First-principles data

transition-state theory on optB88-vdW//r²SCAN+rVV10 (no better than guessing on published processes) run on bare C54-TiSi2(001) vs. a-SiO2 (4.1 OH/nm²), initial uptake of tricarbonyl(trimethylenemethane)ruthenium after the inhibitor pyridine (100 Pa; a layer with a one-molecule gap in each cell wherever it stays), gas-phase precursor at a pressure of 10 Pa (remark: r2SCAN+rVV10 missed its lab check on sticking probabilities; first steps on ideal surfaces, not a film's selectivity; one patch of a glass that a learned potential made; the limits are for a further step that takes 1 s or no time; the reference surface relaxed to a lower form; the slab has a lower form; this approach missed its lab check on selectivity; uptake on TiSi2(001) is rough) finished: lower limit of log10 of the uptake rate on TiSi2(001) over that on SiO2 at 250 °C = -12.3, lower limit of log10 of the uptake rate on TiSi2(001) over that on SiO2 at 350 °C = -10.4, upper limit of the common logarithm of the ratio of the uptake rate on the (001) surface of TiSi2 to that on SiO2 at 250 °C = -10.0, upper limit of the common logarithm of the ratio of the uptake rate on the (001) surface of TiSi2 to that on SiO2 at 350 °C = -6.5